At the HSE06 level, an N dangling bond (backed by two Si and one Ga) with Se in place of the N near the interface of Si3N4 on the polar faces of Al0.25Ga0.75N (1.3 Å into the amorphous Si3N4 from interface 1, the metal face, (0001), of Al0.25Ga0.75N against Si3N4) (remark: one site in one model; not checked against measurements) shows a passivation reaction energy (negative if exothermic) exchanging atoms with trigonal Se and N2 molecules (Fermi level at mid-gap of Al0.25Ga0.75N) of 0.21 eV.